DFT results

Calculations on Cu2GaBSe4 [Ama2] with r2SCAN (remark: doubtful: it includes the strain energy of another functional's geometry) yield a ΔH_f of -0.33 eV/atom.
With PBEsol, we obtain for BaCa3O12 [C2] a ΔH_f of -1.52 eV/atom.
With PBEsol+D3(BJ), we obtain for CdGePAs [I212121] (remark: doubtful: it includes the strain energy of another functional's geometry) a ΔH_f of -0.01 eV/atom.
With PBEsol, we obtain for Ag2SiSe3 [P21/c] a ΔH_f of -0.23 eV/atom.
With BEEF-vdW, we obtain for Pb2P3O10 [Cm] (remark: doubtful: it includes the strain energy of another functional's geometry) a ΔH_f of -1.92 eV/atom.
With HSE06, we obtain for PbZrP2O8 [C2/m] a ΔH_f of -2.63 eV/atom.
With PBEsol, we obtain for Cd2Ta2O7 [C2/m] a ΔH_f of -2.23 eV/atom.
Calculations on TiZnAl [P63/mmc] with PET-OMat-S (machine-learned potential) yield a ΔH_f of -0.32 eV/atom.
Calculations on SrMg2O3 [Immm] with r2SCAN yield a ΔH_f of -2.96 eV/atom.
With PBEsol, we obtain for Zr2Sn [Pnma] a ΔH_f of -0.56 eV/atom.
Calculations on RbAlPH [P63mc] with RPA@r2SCAN yield a ΔH_f of -0.64 eV/atom.
With PET-MAD-S 1.6+D3(BJ) (machine-learned potential), we obtain for CuAl2PSe2 [I-4m2] a ΔH_f of -0.73 eV/atom.